Calculated properties

According to derived from HSE06 and from an estimate of the branch point (r²SCAN), GaGeO3 (space group P-31m) has a shifted branch-point energy relative to the conduction band minimum of -1.121 eV.
According to r2SCAN, Sr in Al at 600 K has a free energy of grain boundary segregation of -1.68 eV, a ΔE_seg (deepest site) of -2.55 eV and a volume increase per atom of solute in solid solution of 25.8 Å3.
At the r2SCAN level, tetragonal RhIr3 (space group I4/mmm) shows a net magnetization of 0.00 μB/atom.
According to r2SCAN, a MnRu electrode on a-Al2O3 (remark: a learned potential made the glass; this method failed a lab check: effective work function on HfO₂) has an effective workfunction Φ_eff of 4.29 eV.
At the r²SCAN+rVV10 level, tetragonal Sr4As2O (001) covered by cubic MgPd (100) shows a shortest nearest-neighbor distance across the interface of 2.62 Å and an interface dipole Δ of 2.27 eV.
At the r²SCAN+rVV10 level, cubic Li2O (111) covered by cubic LaRh2 (100), lattice match 2 shows a shortest nearest-neighbor distance across the interface of 2.33 Å and an interface dipole Δ of 1.23 eV.
According to r²SCAN+rVV10, P63/mmc Cd(10-10) on Pnma LaAsTe(001) has a shortest nearest-neighbor distance across the interface of 2.76 Å and an interface dipole Δ of 0.229 eV.
According to r²SCAN+rVV10, cubic AlAs (100) covered by cubic Co2MnSn (100), lattice match 2 has a shortest nearest-neighbor distance across the interface of 2.33 Å and an interface dipole Δ of 0.524 eV.
At the r²SCAN+rVV10 with HSE06 band edges level, Fm-3m Pt(111) on P42/mnm GeO2(100) (remark: this method failed a lab check: a barrier's change between two metals on one substrate) shows an n-type barrier height of 0.621 eV and a p-type barrier height of 3.13 eV.
According to r²SCAN+rVV10 with HSE06 band edges, cubic YNiSb (110) deposited on cubic ThNiSn (110) has a valence band lineup (film measured from the substrate) of -0.0197 eV and a conduction band lineup (film measured from the substrate) of 0.149 eV.
At the r²SCAN+rVV10 level, ML WSe2 in contact with Cu (110) shows a work of adhesion W_adh for rigid separation of 0.860 J/m^2, a vertical separation dz at the interface of 2.36 Å, a WF of the contact of 4.48 eV and a vacuum level shift on adding the 2D layer of -0.337 eV.
At the r²SCAN+rVV10 level, orthorhombic Si2N2O (100) covered by hexagonal Re (0001) shows a shortest nearest-neighbor distance across the interface of 2.08 Å.
At the r²SCAN+rVV10 with HSE06 band edges level, cubic Sc2O3 (100) deposited on cubic SiC2N4 (100) shows a valence band lineup (film measured from the substrate) of 1.99 eV and a conduction band lineup (film measured from the substrate) of 2.11 eV.
According to r²SCAN+rVV10 with HSE06 band edges, tetragonal Tb2O2Te (101) deposited on orthorhombic AlInN2 (010) [wurtzite (10-10)] (remark: 4f levels left out) has a valence band lineup (film measured from the substrate) of 1.50 eV and a conduction band lineup (film measured from the substrate) of 0.753 eV.
According to r²SCAN with HSE06 band edges, TaSi2 on Ge(001) has an n-type barrier height of 0.541 eV and a p-type barrier height of 0.112 eV.
At the r²SCAN+rVV10 level, the 2D heterostructure Mo0.75W0.25Te2/WSeS shows an interfacial binding energy (Eb) of 17.5 meV/Å^2, an interfacial distance of 3.63 Å and an interface dipole Δ of -0.0891 eV.
At the r²SCAN+rVV10 with HSE06 band edges level, cubic GaAs (110) deposited on orthorhombic CaSnO3 (001) shows a valence band lineup (film measured from the substrate) of 3.57 eV and a conduction band lineup (film measured from the substrate) of 0.671 eV.
At the r²SCAN+rVV10 level, cubic ZrOS (100) covered by orthorhombic Sr3As4 (110) shows an interface separation energy of 1.61 J/m^2, a shortest nearest-neighbor distance across the interface of 2.33 Å and an interface dipole Δ of -0.942 eV.
According to a dielectric-dependent hybrid + SOC, the β-In0.5Ga1.5O3/β-In0.25Ga1.75O3 interface on β-In0.5Ga1.5O3(001) has a conduction band lineup (second layer measured from the first layer) of 0.0682 eV, a theoretical Eg(first layer) of 4.40 eV and a theoretical Eg(second layer) of 4.50 eV.
According to r²SCAN+rVV10, orthorhombic Sr2SnS4 (010) covered by tetragonal Ta2Si (101) (remark: this method failed a lab check: work of separation) has an interface separation energy of 1.77 J/m^2.
At the r²SCAN+rVV10 level, Cmc21 Si2N2O(110) on R-3c LaAlO3(11-20), fit 3 shows an interface separation energy of 1.73 J/m^2, a shortest nearest-neighbor distance across the interface of 1.64 Å and an interface dipole Δ of 1.40 eV.
According to r²SCAN+rVV10 with HSE06 band edges, a cubic TiN (100)/rhombohedral Sr3P2O8 (01-12) stack (remark: this method failed a lab check: a barrier's change between two metals on one substrate) has an n-type barrier height of 2.42 eV and a p-type barrier height of 5.11 eV.
According to r²SCAN+rVV10, cubic HoS (100) covered by cubic V3Sb (100) has an interface separation energy of 1.91 J/m^2, a shortest nearest-neighbor distance across the interface of 2.35 Å and a contact potential difference (CPD) of 1.13 eV.
According to r²SCAN+rVV10 with HSE06 band edges, cubic RuSi (100) deposited on cubic Ge (111) has a valence band lineup (film measured from the substrate) of 0.0149 eV and a conduction band lineup (film measured from the substrate) of 0.0403 eV.